DFT results

[r²SCAN+rVV10] orthorhombic ordered Sn0.5Ge0.5Se (Pmc21) (remark: without LO-TO splitting): highest-frequency Γ mode without LO–TO splitting = 223 1/cm